[PBEsol on rescaled r2SCAN geometries (VASP)] aluminum (space group Fm-3m, #225), Al-site Ag at the (111) ISF, relative to its site in the bulk (remark: not checked against measurements): site energy at 1.2 Å from the fault center (hexagonal stacking) = 0.020 eV, E_site at d = 3.5 Å from the fault center (cubic layer) = 0.045 eV, E_site at d = 5.8 Å from the fault center (cubic layer) = -0.025 eV
[HSE06 on r2SCAN geometries (VASP)] silicon carbide (space group F-43m, #216), C-site N at the (111) ISF, charge +1, relative to its site in the bulk on the polar fault's lower-energy side (remark: not checked against measurements; uncertain by about 0.01 eV from the potential step across the fault): E_site (hexagonal stacking, 0.3 Å from the fault midplane toward the anion face) = 0.177 eV, segregation energy in a hexagonally stacked layer 2.2 Å from the fault centre towards the cation face = 0.034 eV, site energy ΔE in a cubic stacking environment, 4.7 Å from the centre of the planar defect towards the cation-terminated face = -0.002 eV
[PBEsol on rescaled r2SCAN geometries (VASP)] silicon (space group Fd-3m, #227), Sn_Si at the ESF on the (111) plane, charge 0, relative to its site in the bulk (remark: not checked against measurements): E_site at d = 1.2 Å from the fault center (cubic layer) = -0.009 eV, site energy at 2.0 Å from the fault center (hexagonal stacking) = -0.046 eV, site energy at 4.3 Å from the fault center (hexagonal stacking) = -0.048 eV
[r2SCAN (VASP)] indium antimonide (space group F-43m, #216), In-site Zr at the (111) ISF, charge +1, relative to its site in the bulk on the polar fault's lower-energy side (remark: not checked against measurements; uncertain by about 0.005 eV from the potential step across the fault): segregation energy in a hexagonally stacked layer 0.5 Å from the fault centre towards the cation face = -0.113 eV, E_site (hexagonal stacking, 3.3 Å from the fault midplane toward the anion face) = -0.075 eV, site energy ΔE in a cubic stacking environment, 4.3 Å from the centre of the planar defect towards the cation-terminated face = -0.037 eV, site energy at 7.1 Å from the fault center toward the anion face (cubic stacking) = 0.014 eV